[PBE+U] CdCoTa2O7 (space group Ima2): maximum local spin moment = 2.750 μB
[PBE+U] VB2O4F (space group P32, no. 145): maximum local spin moment = 1.950 μB